* Nb4S3Se5 (space group P3m1), Se-site Cl (site 5 of 5), 1-in-15 replacement: PBE+D3(BJ) (remark: doubtful) N(E) within ~0.4 eV of EF 0.680 states/eV per atom
* HfTiBN (space group R3m), neutral Ti vacancy defect, calculated in a cell of 28 atoms: AM05 N(E) within ~0.4 eV of EF 0.301 states/eV per atom
* ZrTiN2 (space group R-3m), neutral Ti vacancy defect, calculated in a cell of 28 atoms: optB88-vdW N(E) within ~0.4 eV of EF 0.283 states/eV per atom
* TaNb4N5 (space group Amm2): LAK N(E) within ~0.4 eV of EF 0.087 states/eV per atom
* melonite (nickel ditelluride): PBE N(E) within ~0.4 eV of EF 0.519 states/eV per atom
* Ti2ZrCN2 (space group P3m1), N-site B (next to 6 Ti), with 25% boron: WC N(E) within ~0.4 eV of EF 0.323 states/eV per atom
* Hf4ZrN5 (space group I4/mmm), Hf-site Sn (site 2 of 2), with 25% tin: LDA N(E) within ~0.4 eV of EF 0.247 states/eV per atom
* rocksalt zirconium(III) nitride, neutral C interstitial defect, calculated in a cell of 32 atoms: LDA N(E) within ~0.4 eV of EF 0.296 states/eV per atom
* BaAlGe (space group P-6m2): TPSS N(E) within ~0.4 eV of EF 0.519 states/eV per atom
* Zr4H7O (space group P-43m): PBE (remark: doubtful) N(E) within ~0.4 eV of EF 0.294 states/eV per atom
* IrAl (space group P3m1), neutral Ir vacancy defect (site 2 of 4), -3% biaxial strain in the (0001) plane, 32-atom supercell: PBE N(E) within ~0.4 eV of EF 0.541 states/eV per atom
* WIrO6 (space group P4/mmm): r2SCAN N(E) within ~0.4 eV of EF 0.386 states/eV per atom
* LiMoC2 (space group R-3m): PBEsol N(E) within ~0.4 eV of EF 0.370 states/eV per atom
* CuGaAl (space group F-43m), neutral Cu-on-Ga antisite, 24-atom cell: PBE N(E) within ~0.4 eV of EF 0.294 states/eV per atom
* NbMoSe4 (space group P-6m2), Sb substituting for Se (next to 3 Mo), 6.25% Sb: GFN1-xTB (tight binding) N(E) within ~0.4 eV of EF 0.658 states/eV per atom
* In2Cu (space group Fm-3m), neutral Cu-on-In antisite, 24-atom cell: PW91 N(E) within ~0.4 eV of EF 0.370 states/eV per atom
* Ag3Cu3Sn2 (space group Pm): optB88-vdW N(E) within ~0.4 eV of EF 0.236 states/eV per atom
* barium ferroniobate (space group Pmm2): TPSS (remark: not the ground state) N(E) within ~0.4 eV of EF 0.205 states/eV per atom, near-EF spin polarization -38.64 %, maximum spin magnetic moment on a single atom 3.528 Bohr magnetons
* SnSiGe2 (space group R3m): LAK N(E) within ~0.4 eV of EF 0.028 states/eV per atom
* HgLi3 (space group Fm-3m): PBE+D3 N(E) within ~0.4 eV of EF 0.426 states/eV per atom
* LuOs3B2 (space group P6/mmm): LAK N(E) within ~0.4 eV of EF 0.545 states/eV per atom
* CoNi2Si6 (space group Immm): PBEsol N(E) within ~0.4 eV of EF 0.172 states/eV per atom
* Ti4Co7Ge6 (space group Im-3m), Co-site Cu (6-fold site), 1-in-14 replacement: PBEsol (remark: doubtful) N(E) within ~0.4 eV of EF 0.728 states/eV per atom
* Au2AgSn (space group P-6m2): PBE N(E) within ~0.4 eV of EF 0.447 states/eV per atom